{"compound": "bare NiAl(110) following sulfur adsorption, 13.0 × 10¹⁴ cm⁻² S added", "system": "0.92 nm² surface cell", "method": "r²SCAN+rVV10", "remark": "a rebuilt layer, which a real surface needn't reach; from a provisional projection; r2SCAN+rVV10's magnetism here may be an artefact", "mean S-Al ICOHP for added S bonded to 3 Al [eV]": -4.85, "ICOBI-derived mean bond order of S–Al bonds formed by added S having 3 Al in the first coordination shell": 0.67}